formula & symmetry & system & functional & remark & net spin moment [μ_B/atom] & lab value \\
\hline
MnPd2Ga & I4/mmm & (100) surface, 4.0 Å film & r2SCAN & - & 1.2 & - \\
MnMgRbCsF6 & Pmmm & - & PBEsol+SOC & - & 0.5 & - \\
CoLaSb2(100) surface & P4/nmm & 4.3 Å film & PBEsol & - & 0.0 & - \\
alpha-TiCl3 & R-3 & 2D sheet, 2 layers & LDA & - & 0.2 & - \\
Al2Ti6C(111) surface & Fm-3m & 9.4 Å film & LDA & - & 0.2 & - \\
AgAu2Mn(100) surface & I-4m2 & 4.0 Å film & HSE06 & - & 1.2 & - \\
NiPt4Co3(100) surface & I4/mmm & 5.7 Å film & PBEsol & - & 1.1 & - \\
Mn2HoSi2 & I4/mmm & - & LDA & - & 0.7 & saturation moment per atom 1.33 μB (ThCr2Si2 type, powder, 4.2 K, at 20 kOe, Faraday method) \\
NiRh3 & Pm-3m & - & r2SCAN & - & 0.6 & - \\
Al2Zn2Sm(100) surface & I4/mmm & 4.1 Å film & PBEsol & not the ground state & 1.2 & - \\
PtPd5Fe2 & I4/mmm & - & LDA & - & 1.1 & - \\
BaMnRuP2 & I-4m2 & (100) surface, 3.9 Å film & rMS-RPBEl & - & 0.7 & - \\
Fe & Fm-3m & - & rMS-RPBEl & doubtful & 2.7 & Fe (Im-3m): saturation moment per atom 2.22 μB (ground state) \\
OsLi3O4 & C2/m & - & r2SCAN-L & not the ground state & 0.3 & - \\
Mn2CdBr6 & C2/m & 2D sheet, 1 layer & LDA & - & 1.1 & - \\
Co3RhRu2(11-20) surface & P3m1 & 5.2 Å film & PBEsol & - & 0.9 & - \\